| Crystal | Case | Functional | Remark | Ideal tensile strength (the highest normal stress) [GPa] |
|---|---|---|---|---|
| fcc Cu Σ5(310)[001] STGB (Mn on a host site at the boundary) | one Mn atom per 0.20 nm² of boundary, pulled along its normal at 0 K with the lateral lattice held, 40-site bicrystal 3.6 Å across at its narrowest with boundaries 12 Å apart | RPBE | not checked against measurements; usually a few % past an instability | 15.1 |
| Σ3 (110) twist grain boundary in bcc Mo | pulled along its normal at 0 K with the lateral lattice held, 39-site bicrystal 2.7 Å across at its narrowest with boundaries 15 Å apart, 450 eV cutoff | DFT (r2SCAN) | not checked against measurements; usually a few % past an instability | 41.3 |